First-principles data

Q: What does HSE06 on r2SCAN+rVV10 geometries give for Nd-doped, O-deficient tetragonal ZrO$_{2}$ (P42/nmc) with Nd on 6.25% of cation sites and compensating vacancies on 1.56% of O sites (zero stress, one Zr$_{30}$Nd$_{2}$O$_{63}$ special quasirandom structure (SQS)) (remark: not checked against measurements; 4f levels left out)?
A: The highest occupied state relative to that of the ferroelectric Pca2_1 phase (anion alignment) is -0.09 eV and the conduction-band-minimum shift from the polar Pca21 phase's value, anion-aligned is 0.66 eV.

Task: estimate the DFT (r2SCAN) result for an O atom (bonded to 2 In and 1 Ga at 1.85 to 2.22 Å) in indium gallium oxide (amorphous, 2 In per 1 Ga) (pristine, quenched model 2) (remark: such values missed their lab check; a learned potential made the glass).
Answer: nuclear quadrupole coupling constant C_Q of ¹⁷O 5.79 MHz and quadrupole asymmetry parameter η 0.15

Task: estimate the rev-vdW-DF2 result for the band of the bend of SiH bonded to Ge and two Si (2 modes per cell) at the reacting site before the step SiH4(g) → SiH3* + H* (at two bonded surface atoms (bare Ge and bare Ge)) on H-terminated Si(110) (apart from the reaction site) (computational cell 1.3 nm² in area) (remark: not checked against measurements).
Answer: IR intensity per cell with the field normal to the surface 1.3 km/mol

Q: What does r2SCAN+rVV10 give for the reaction Cu* + 2 Cl* + HBr(g) → Cu vacancy + CuClBr(g) + HCl(g) at a top Cu atom (originally bonded to 4 Cl) on CuCl2(001) (1.67 nm² cell) (remark: this method missed its lab check on which materials etch; a lower magnetic state may exist)?
A: The energy change of the overall reaction per etched atom is 3.35 eV.

Task: estimate the ωB97M-V//ωB97X-D3(BJ) result for the splitting of a free, rearranged PdI$_{2}$⁺ ion into neutral PdI and a singly charged iodine cation (remark: not checked against measurements; includes a large, rough spin-orbit shift).
Answer: D(0 K) 3.22 eV

Task: estimate the DFT (PBEsol) result for α-ThSi2-type LaGe$_{2}$ (r²SCAN geometry).
Answer: (ρ₀λ)_a, constant mean free path 20.7 ×10⁻¹⁶ Ω m², ρ₀λ product along c (constant mean free path approximation) 16.2 ×10⁻¹⁶ Ω m² and resistivity times electron mean free path (same λ for all states, from the directional mean of the conductivity) 18.9 ×10⁻¹⁶ Ω m²

Task: estimate the DFT (PBEsol) result for t-HfO$_{2}$ (P42/nmc) with 3.12% N on the anion sites and 1.56% compensating O vacancies (per O site) (in its most stable orientation for a coherent match to the (111) plane of the polar polymorph under -2% biaxial strain, Hf$_{32}$O$_{61}$N$_{2}$ supercell) (remark: not checked against measurements; the tetragonal cell is distorted, and is tetragonal only on average).
Answer: average ion-clamped dielectric constant ε$_{∞}$ 5.19

Task: estimate the HSE06-D3//r2SCAN+rVV10 result for AlCl3 on the bare (110) surface of rutile GeO2 (coverage 0.93 × 10¹⁴ cm⁻², molecular state) (remark: not checked against measurements; depends on the slab's thickness; counts from the monomer, though the vapour can be largely dimers).
Answer: adsorption energy (negative if bound) -2.82 eV

Q: What does r2SCAN-D4//ωB97X-D3(BJ) give for the gas-phase dissociative electron attachment e⁻ + NbO(OH)2 → NbO(OH) + OH⁻ (remark: not checked against measurements)?
A: The E$_{th}$ (thermochemical, 0 K) is 3.65 eV.

Q: What does CCSD(T) with measured sublimation enthalpies give for the reaction MoO2(acac)2(g) + 12/7 Al(CH3)3(g) → Mo(s) + 12/7 Al(acac)(CH3)2(g) + 2/7 Hacac(g) + 3/7 CHCCCH(g) + 2 H2O(g) (Hacac: acetylacetone (enol), acac: acetylacetonate)?
A: The change in enthalpy on reaction, ΔH, at 298 K is -1.67 eV.

Q: What does DFT (r2SCAN) give for an In atom (with a share of the trapped electrons; neighbours O at 2.32, 2.33, 2.38, 2.43 and 2.61 Å; nearest metal In at 3.11 Å; 3.54 Å from the defect) at interstitial H (charge -1; as a hydroxyl; nearest metals Ga at 2.5 Å, In at 2.6 Å, Ga at 2.7 Å, In at 2.7 Å and In at 3.5 Å) in amorphous In-Ga oxide (In:Ga = 1:2) (remark: a learned potential made the glass; metals trap two of the electrons, and in HSE06 such forms are almost never as stable as charge +1; includes a lasting rearrangement of the glass)?
A: The Δn$_{s}$ in the atomic sphere relative to the same atom without the defect is 0.23.

Q: What does r2SCAN+rVV10 give for an N atom (bonded to H and 2 C, and to Rh of the surface) of intact adsorbed HNMe2 on bare Rh(111) (coverage 1.01 per nm²)?
A: The N–H bond length is 1.02 angstrom, the N–C bond length is 1.47 angstrom, the adsorbate–substrate bond distance d(N–Rh) is 2.15 angstrom and the z − z(top heavy atom of the adsorbate-free surface) is 2.3 angstrom.

Task: estimate the ωB97X-D3(BJ) result for gaseous MgCl(NHMe) (name: chloro(methylamido)magnesium).
Answer: zero-point vibrational energy 1.491 eV, lowest harmonic frequency 76 cm^-1 and maximum harmonic vibrational wavenumber 3599 cm^-1

Q: What does DFT (PBEsol) give for Ga substituting for Ti (Ga$_{Ti}$) in δ-TiN (remark: not checked against measurements)?
A: The formation energy change ΔE$_{form}$ for a -1.5% hydrostatic change in cell volume is 23 meV, the formation energy change ΔE$_{form}$ for a +1.5% hydrostatic change in cell volume is -24 meV, the change in defect formation energy at -2% biaxial strain in the (001) plane is 24 meV, the change in defect formation energy at +2% biaxial strain in the (001) plane is -75 meV, the change in defect formation energy at -1% strain under uniaxial stress along [100] is 7 meV and the change in defect formation energy at +1% strain under uniaxial stress along [100] is -14 meV.

Task: estimate the r2SCAN+rVV10 with HSE06 band edges result for As substituting for B (As$_{B}$) in h-BN.
Answer: ZPL position for electron capture by a center of charge +1 4.65 eV, Franck–Condon shift for electron capture at charge +1 0.72 eV, ⟨ħω⟩ (e⁻ capture, initial q = +1) 94 meV, Huang–Rhys factor (lower bound) for electron capture in the +1 charge state 7.7, classical barrier for electron capture by multiphonon emission at a center of charge +1 5.34 eV and free-to-bound emission linewidth at room temperature (electron capture in charge state +1) 0.63 eV

Task: estimate the ωB97M-V/SMD//B3LYP-D4 result for neutral Si–O bond hydrolysis in Si(OSiH$_{3}$)$_{2}$F–OSiH$_{3}$ (SiO$_{2}$ cluster model) in water (model with 3 extra explicit waters, reacting associatively in pure water) (remark: this method missed its lab check).
Answer: ΔE(IM3, adduct) relative to separated reactants -9.5 kJ mol⁻¹, E$_{el}$(TS4, Si–O cleavage) − E$_{el}$(separated reactants) -6.9 kJ mol⁻¹ and relative electronic energy of the product complex (separated reactants set to zero) -26.9 kJ mol⁻¹

Q: What does PBE0-D3(BJ)//ωB97X-D3(BJ) give for the gas-phase ion-pair process e⁻ + TaCl(OH) → TaCl⁺ + OH⁻ + e⁻ (remark: not checked against measurements; a ground state's spin is unsure)?
A: The E$_{th}$ (thermochemical, 0 K) is 11.40 eV.

Task: estimate the r2SCAN+rVV10 result for w-ZnO with 4.17% La and 2.08% compensating vacancies on the cation sublattice (zero stress, one Zn$_{45}$La$_{2}$O$_{48}$ special quasirandom structure (SQS)).
Answer: Zn effective coordination number 4.0, average bond length of Zn 1.970 angstrom, La effective coordination number 4.5, average bond length of La 2.348 angstrom, O effective coordination number 3.8 and average bond length of O 1.974 angstrom

Task: estimate the transition-state theory with Eckart tunneling on PBE0-D3(BJ)//ωB97X-D3(BJ) result for the gas-phase reaction WCl5 + cyclo[OSiH2OSiH2OSiH2] → W(OSiH2OSiH2OSiH2Cl)Cl4 (second reactant: a molecular model of a siloxane ring of three Si; surface modeled: silica) (remark: not checked against measurements; strong spin-orbit coupling is left out).
Answer: log10 k at 100 °C (high-pressure limit, k in cm³ molecule⁻¹ s⁻¹) -20.3, log10 k at 200 °C (high-pressure limit, k in cm³ molecule⁻¹ s⁻¹) -19.2, log10 k at 300 °C (high-pressure limit, k in cm³ molecule⁻¹ s⁻¹) -18.4 and log10 k at 400 °C (high-pressure limit, k in cm³ molecule⁻¹ s⁻¹) -17.8

Task: estimate the DFT (r2SCAN) result for an isolated [100] wire in vacuum, 1.7 nm in diameter, of cubic W (Im$\bar{3}$m) (45 atoms per unit cell) (remark: not checked against measurements).
Answer: energy per atom relative to the bulk crystal at 0 K 0.918 eV/atom and effective surface energy γ$_{eff}$ at 0 K (excess energy per nominal area) 3.91 J m⁻²

Q: What does r2SCAN+rVV10//rev-vdW-DF2 give for the conversion of adsorbed CH$_{2}$CCHCH and adsorbed oxygen into adsorbed CHCHCCH and adsorbed OH on Ru(10$\bar{1}$5) (remark: the same calculation in rev-vdW-DF2 missed its lab check)?
A: The activation energy E$_{a}$ (reference: reactants adsorbed separately) is 1.46 eV.

Q: What does B3LYP-D4/C-PCM give for the second transition state in the aqueous cleavage of the Hf-O bond of Hf(OH)3-OHf(OH)3 (a cluster model of HfO2) by acetic acid (3 further explicit waters, etchant at 1 mol/L, a path on which the metal first binds the new group; at this point: H transfer)?
A: The d(Hf–O) for the bond to the leaving group is 2.388 angstrom and the imaginary frequency magnitude is 676 cm^-1.

Q: What does ωB97X-D3(BJ) give for gaseous V(OMe)⁺ (quartet, cation of: methoxovanadium)?
A: The V partial atomic charge (Hirshfeld) is 0.97 e, the Hirshfeld charge on the methoxy ligand is 0.03 e, the Hirshfeld spin on V is 3.05 and the Hirshfeld ρ$_{spin}$(OCH₃) is -0.06.

Task: estimate the HSE06 ΔSCF on r2SCAN+rVV10 geometries result for a surface Si atom (bonded to O and 2 C, and to N of the adsorbate; 1.2 Å below the adsorbate-free surface's top heavy atom) beside reacted Sn(NMe2)4 (split into C4H12N2Sn (with no bond to the surface), C2H6N (on Si) and C3H9N (with CH3 from the slab, with no bond to the surface)) on trimethylsilylated α-cristobalite SiO$_{2}$(101) (2.4 OSiMe3/nm², 2.4 OH/nm²) (surface concentration Γ = 0.61 nm⁻²) (remark: its lab check passed, but had no case like this; one of several forms of this termination; other products may be lower).
Answer: Si 2p3/2 binding energy (referenced to the vacuum level of the adsorbate-free surface, calibrated to one measured line) 105.71 eV and binding energy offset of the silicon 2p3/2 photoemission peak from the substrate's own peak -2.16 eV